First-principles data

GeOSe (P21/c, #14), absolute temperature 300 K by r2SCAN+rVV10 -> Γ_4ph as a percentage of Γ_total for heat-carrying phonons 16, percentage contribution of tunneling to thermal conductivity 6
As2Ge3Se6 (R-3m, #166), holes by HSE06+SOC -> maximum PF/τ at 300 K 19 ×10¹⁰ W/(m K² s), maximum PF/τ at 600 K 47 ×10¹⁰ W/(m K² s), maximum PF/τ at 900 K 66 ×10¹⁰ W/(m K² s)
B4CaFe (Cmmm, #65) by r2SCAN+SOC -> magnetocrystalline anisotropy coefficient 0.54 MJ/m³, magneto-crystalline anisotropy energy E_MCA 0.19 meV per magnetic atom
GeNb2O6 (Cc, #9) by r2SCAN+SOC -> intrinsic Seebeck coefficient at 900 K with DOS scattering 558 uV/K